Calculated properties

We ran r²SCAN on CeK₂Na₂O₄ (C2/m, No. 12) and found that its O 2p orbital occupancy per atom is 5.0 and its occupied O 2p band center relative to the valence band maximum is -0.88 eV.
We ran r2SCAN+rVV10 on PaSe₄Tl₄ (C2/m, No. 12) and found that its Tl 6s orbital occupancy per atom is 1.8, its occupied Tl 6s band center relative to the valence band maximum is -5.58 eV, its Tl 6p orbital occupancy per atom is 1.1, its Pa 6d orbital occupancy per atom is 2.4, its Pa 5f orbital occupancy per atom is 1.8 and its occupied Pa 5f band center relative to the valence band maximum is -0.98 eV.
We ran r2SCAN+rVV10 on C₁₂H₂₄S₄ (P2₁, No. 4) and found that its C 2p orbital occupancy per atom is 3.3, its occupied C 2p band center relative to the valence band maximum is -5.61 eV, its H 1s orbital occupancy per atom is 0.7, its occupied H 1s band center relative to the valence band maximum is -5.57 eV, its S 3p orbital occupancy per atom is 4.2 and its occupied S 3p band center relative to the valence band maximum is -2.47 eV.
We ran r²SCAN on Ge₂HoPd₂ (I4/mmm, No. 139) and found that its Ho 5d orbital occupancy per atom is 2.0, its occupied Ho 5d band center relative to the Fermi level is -2.58 eV, its Pd 4d orbital occupancy per atom is 9.3, its occupied Pd 4d band center relative to the Fermi level is -3.62 eV, its Ge 4s orbital occupancy per atom is 1.3 and its occupied Ge 4s band center relative to the Fermi level is -9.42 eV.
We ran r²SCAN on AgAl₄Ca (C2/m, No. 12) and found that its Ag 4d orbital occupancy per atom is 9.7, its occupied Ag 4d band center relative to the Fermi level is -6.06 eV, its Al 3p orbital occupancy per atom is 2.4 and its occupied Al 3p band center relative to the Fermi level is -3.34 eV.
When Cu4Au (C2/m) is calculated with r²SCAN, the Cu 3d orbital occupancy per atom is 9.8, the occupied Cu 3d band center relative to the Fermi level is -2.83 eV, the Au 5d orbital occupancy per atom is 9.7 and the occupied Au 5d band center relative to the Fermi level is -5.19 eV.
We ran r2SCAN+rVV10 on SSbTe₂Y₄ (P2/m, No. 10) and found that its Te 5s orbital occupancy per atom is 1.6, its occupied Te 5s band center relative to the Fermi level is -12.54 eV, its Te 5p orbital occupancy per atom is 4.6, its occupied Te 5p band center relative to the Fermi level is -4.17 eV, its S 3p orbital occupancy per atom is 4.6 and its occupied S 3p band center relative to the Fermi level is -5.52 eV.
We ran r2SCAN+rVV10 on RbKBe2Cl6 (C2/c) and found that its Rb 4p orbital occupancy per atom is 6.0, its occupied Rb 4p band center relative to the valence band maximum is -8.18 eV, its K 3p orbital occupancy per atom is 6.0, its occupied K 3p band center relative to the valence band maximum is -11.12 eV, its Cl 3p orbital occupancy per atom is 5.5 and its occupied Cl 3p band center relative to the valence band maximum is -1.26 eV.
We ran r²SCAN on Sc3Ni2PdSn3 (P-62m) and found that its Sn 5s orbital occupancy per atom is 1.4, its occupied Sn 5s band center relative to the Fermi level is -8.23 eV, its Sn 5p orbital occupancy per atom is 3.1 and its occupied Sn 5p band center relative to the Fermi level is -3.30 eV.
When Co₃Lu₂Si₅ (C2/c, No. 15) is calculated with r²SCAN, the Si 3p orbital occupancy per atom is 2.8 and the occupied Si 3p band center relative to the Fermi level is -4.29 eV.
We ran r²SCAN on Ag2MgF4 (Cmmm) and found that its Ag 4d orbital occupancy per atom is 9.9, its occupied Ag 4d band center relative to the valence band maximum is -0.98 eV, its F 2p orbital occupancy per atom is 5.8 and its occupied F 2p band center relative to the valence band maximum is -3.55 eV.
We ran r²SCAN on Mn₂MoPd₉ (P4/mmm, No. 123) and found that its Mo 4d orbital occupancy per atom is 5.0, its occupied Mo 4d band center relative to the Fermi level is -3.12 eV, its Mn 3d orbital occupancy per atom is 5.4, its occupied Mn 3d band center relative to the Fermi level is -2.95 eV, its Pd 4d orbital occupancy per atom is 9.3 and its occupied Pd 4d band center relative to the Fermi level is -2.92 eV.
We ran r²SCAN on IrP₂Zr₆ (P6̄2m, No. 189) and found that its Zr 4d orbital occupancy per atom is 3.1, its occupied Zr 4d band center relative to the Fermi level is -1.95 eV, its Ir 5d orbital occupancy per atom is 7.8, its occupied Ir 5d band center relative to the Fermi level is -3.51 eV, its P 3p orbital occupancy per atom is 3.8 and its occupied P 3p band center relative to the Fermi level is -3.84 eV.
When GaSc₂Te (Cmcm, No. 63) is calculated with r²SCAN, the Sc 3d orbital occupancy per atom is 1.8, the occupied Sc 3d band center relative to the Fermi level is -1.92 eV, the Ga 4s orbital occupancy per atom is 1.2, the occupied Ga 4s band center relative to the Fermi level is -6.38 eV, the Ga 4p orbital occupancy per atom is 2.6 and the occupied Ga 4p band center relative to the Fermi level is -2.19 eV.
We ran r²SCAN on La₃NbO₇ (C222₁, No. 20) and found that its O 2p orbital occupancy per atom is 4.8 and its occupied O 2p band center relative to the valence band maximum is -1.64 eV.
We ran r²SCAN on In₅Zr₂ (P4/mbm, No. 127) and found that its Zr 4d orbital occupancy per atom is 3.2, its occupied Zr 4d band center relative to the Fermi level is -1.59 eV, its In 5s orbital occupancy per atom is 1.1, its occupied In 5s band center relative to the Fermi level is -5.59 eV, its In 5p orbital occupancy per atom is 2.0 and its occupied In 5p band center relative to the Fermi level is -2.78 eV.
We ran r2SCAN+rVV10 on C₂₀H₁₄ (P2₁, No. 4) and found that its C 2p orbital occupancy per atom is 3.1, its occupied C 2p band center relative to the valence band maximum is -5.52 eV, its H 1s orbital occupancy per atom is 0.7 and its occupied H 1s band center relative to the valence band maximum is -6.37 eV.
We ran r2SCAN+rVV10 on C₆H₆MnO₆S (Pnma, No. 62) and found that its O 2p orbital occupancy per atom is 4.8, its occupied O 2p band center relative to the valence band maximum is -5.09 eV, its S 3p orbital occupancy per atom is 3.7 and its occupied S 3p band center relative to the valence band maximum is -4.16 eV.
When C₁₂H₆O₂Br₄ (C2, No. 5) is calculated with r2SCAN+rVV10, the C 2p orbital occupancy per atom is 2.7, the occupied C 2p band center relative to the valence band maximum is -5.47 eV, the H 1s orbital occupancy per atom is 0.6, the occupied H 1s band center relative to the valence band maximum is -6.85 eV, the O 2p orbital occupancy per atom is 4.6 and the occupied O 2p band center relative to the valence band maximum is -5.89 eV.
When Sc3CoGa3Sn2 (P-62m) is calculated with r²SCAN, the Sc 3d orbital occupancy per atom is 1.9, the occupied Sc 3d band center relative to the Fermi level is -2.16 eV, the Co 3d orbital occupancy per atom is 7.9, the occupied Co 3d band center relative to the Fermi level is -1.98 eV, the Ga 4s orbital occupancy per atom is 1.1 and the occupied Ga 4s band center relative to the Fermi level is -7.13 eV.
We ran r2SCAN+U on FeO₆OsRb (P312, No. 149) and found that its Rb 4p orbital occupancy per atom is 6.0, its occupied Rb 4p band center relative to the valence band maximum is -8.63 eV, its Fe 3d orbital occupancy per atom is 5.6, its occupied Fe 3d band center relative to the valence band maximum is -5.58 eV, its Os 5d orbital occupancy per atom is 4.6 and its occupied Os 5d band center relative to the valence band maximum is -6.08 eV.
We ran r²SCAN on Fe₉Mg₂Zr (R3̄m, No. 166) and found that its Zr 4d orbital occupancy per atom is 3.1, its occupied Zr 4d band center relative to the Fermi level is -2.40 eV, its Fe 3d orbital occupancy per atom is 6.8 and its occupied Fe 3d band center relative to the Fermi level is -2.43 eV.
When AsBPd₆Sr₂ (R3̄m, No. 166) is calculated with r²SCAN, the As 4p orbital occupancy per atom is 3.9 and the occupied As 4p band center relative to the Fermi level is -3.76 eV.
We ran r²SCAN on Ba3Yb2O5Cl2 (I4/mmm) and found that its O 2p orbital occupancy per atom is 5.1, its occupied O 2p band center relative to the valence band maximum is -2.15 eV, its Cl 3p orbital occupancy per atom is 5.7 and its occupied Cl 3p band center relative to the valence band maximum is -3.57 eV.
When C₅H₅O₃N (P1̄, No. 2) is calculated with r2SCAN+rVV10, the N 2p orbital occupancy per atom is 3.2 and the occupied N 2p band center relative to the valence band maximum is -3.02 eV.
We ran r2SCAN+rVV10 on F₆In₂Si (Fmmm, No. 69) and found that its F 2p orbital occupancy per atom is 5.6 and its occupied F 2p band center relative to the valence band maximum is -5.50 eV.
We ran r2SCAN+rVV10 on Bi₃Pd₃Sr (P6₃/m, No. 176) and found that its Pd 4d orbital occupancy per atom is 9.4, its occupied Pd 4d band center relative to the Fermi level is -2.97 eV, its Bi 6s orbital occupancy per atom is 1.8, its occupied Bi 6s band center relative to the Fermi level is -10.90 eV, its Bi 6p orbital occupancy per atom is 3.3 and its occupied Bi 6p band center relative to the Fermi level is -2.90 eV.
When Th2IrAs2 (P63/mmc) is calculated with r²SCAN, the As 4s orbital occupancy per atom is 1.4, the occupied As 4s band center relative to the Fermi level is -11.28 eV, the As 4p orbital occupancy per atom is 3.6 and the occupied As 4p band center relative to the Fermi level is -3.37 eV.
We ran r²SCAN on ScZr2Ru4Al (R-3m) and found that its Al 3p orbital occupancy per atom is 2.1 and its occupied Al 3p band center relative to the Fermi level is -3.19 eV.
When O₁₂P₃SbTi (R3c, No. 161) is calculated with r²SCAN, the P 3p orbital occupancy per atom is 1.0, the occupied P 3p band center relative to the valence band maximum is -5.35 eV, the O 2p orbital occupancy per atom is 5.0 and the occupied O 2p band center relative to the valence band maximum is -3.03 eV.
We ran r²SCAN on La2AgZn3Sn4 (P-4m2) and found that its Zn 3d orbital occupancy per atom is 9.9, its occupied Zn 3d band center relative to the Fermi level is -8.17 eV, its Sn 5s orbital occupancy per atom is 1.5, its occupied Sn 5s band center relative to the Fermi level is -7.91 eV, its Sn 5p orbital occupancy per atom is 3.3 and its occupied Sn 5p band center relative to the Fermi level is -3.20 eV.
We ran r2SCAN+rVV10 on HI₃KRb (Cmcm, No. 63) and found that its Rb 4p orbital occupancy per atom is 6.0, its occupied Rb 4p band center relative to the valence band maximum is -9.88 eV, its K 3p orbital occupancy per atom is 6.0, its occupied K 3p band center relative to the valence band maximum is -12.57 eV, its H 1s orbital occupancy per atom is 0.7 and its occupied H 1s band center relative to the valence band maximum is -4.74 eV.